r2SCAN run on AlRu₂B₂ (space group Cmmm) finished: bulk modulus B = 251 GPa
PBEsol run on Ti₂HfBaN₄ (space group P4/nmm) finished: shear modulus G = 58 GPa, elastic modulus = 154 GPa
r2SCAN+rVV10 run on BeIr₂ (space group P3̄m1) finished: magnetization M = 0.00 μ_B/atom
r2SCAN run on LuHo₃Pb₄O₁₄ (space group R3̄m) finished: mass density = 9.56 g/cm³, energy relative to competing phases = 12 meV atom⁻¹
r2SCAN run on Pt₃Pa (space group Pm3̄m) finished: maximum local moment m_max = 0.73 Bohr magnetons, spontaneous magnetization = 0.16 T, magnitude of the spin polarisation of the Fermi-level density of states = 85 %, energetic preference for ferromagnetism over the lowest-lying alternative ordering = 11 meV per magnetic atom
r2SCAN run on Hf2ZrN4 (space group I-42d), (211) surface (remark: may be polar) finished: surface energy per unit area = 2.15 J m⁻²
DD-r2SCANH with spin-orbit coupling run on ZnMg₂CuLi₂Rb₃TeS₅ (space group Imm2) finished: DD-r²SCANH direct–fundamental gap difference Eg,dir − Eg = 0.00 eV
HSE06 run on NaLiCd2Al2F12 (space group I41/acd) finished: calculated smallest valence-to-conduction band separation at the same k-point = 7.09 eV